crystal; symmetry; case; method; remark; electron affinity [eV]
RbO4I; I41/a; (100) surface, 9.0 Å film; HSE06; -; 4.35
MgPbSSe; #187; (11-20)-oriented surface, t_film = 7.9 Å; r2SCAN; -; 3.41
GaAlSb2; Pmn21; (100) surface, 13.0 Å film; PBEsol; -; 3.98
InAlSe2; #2; (100)-oriented surface, t_film = 4.9 Å; r2SCAN; -; 3.53
Cs3H2F; #139; (100)-oriented surface, t_film = 4.3 Å; PBEsol; -; 0.68
BaSn2Te3; P-1; (010) surface, 14.0 Å film; HSE06; -; 4.37
Rb2NaIrBr6; #164; (10-10)-oriented surface, t_film = 19.1 Å; HSE06; -; 2.57
Hf2TiSiC4; #156; (11-20)-oriented surface, t_film = 6.8 Å; vdW-DF3-opt1; -; 3.09
zirconium oxide; -; (001) film, ~8 Å thick, outermost O replaced by Se; PBEsol; -; 5.10
CsAu2P; #63; (010)-oriented surface, t_film = 14.4 Å; HSE12; -; 1.71
Sb2SSeTe; -; sheet; SCAN+rVV10; doubtful; 5.05
Ra2PdO3; #71; (001)-oriented surface, t_film = 20.2 Å; HSE12s; doubtful: this k-mesh is coarse for a metal; 1.15
Ag2SiTe3; #9; (010)-oriented surface, t_film = 19.9 Å; r²SCAN+D3(BJ)-ATM; -; 4.38
Ba2MgBi2; #36; (110)-oriented surface, t_film = 14.4 Å; HSE06; -; 2.08
HPN2; P212121; (100) surface, 7.0 Å film; WC; -; 3.82
InGaTe3; #5; (100)-oriented surface, t_film = 12.8 Å; PBEsol; -; 4.48
Ga5PSb4; Imm2; (100) surface, 8.5 Å film; r2SCAN; -; 3.92
Cs2VF4; I4/mmm; (100) surface, 6.3 Å film; HSE06; not the ground state; 0.92
VPO5; -; neutral V vacancy in a sheet, 28-atom cell; r2SCAN; doubtful; 7.71
HgF2; Fm-3m; (110) surface, 15.7 Å film; HSE06; -; 5.63
LaOAt; -; Se_O center in a sheet, substitution level 1/8; TASK; -; 2.30
Na2HfI6; -; sheet; HSEsol; -; 3.88
Cs2Cd2SnTe4; #12; (010)-oriented surface, t_film = 9.3 Å; MS-PBEl; -; 2.61
Ba2Se3; #2; (010)-oriented surface, t_film = 9.8 Å; TASK; -; 0.99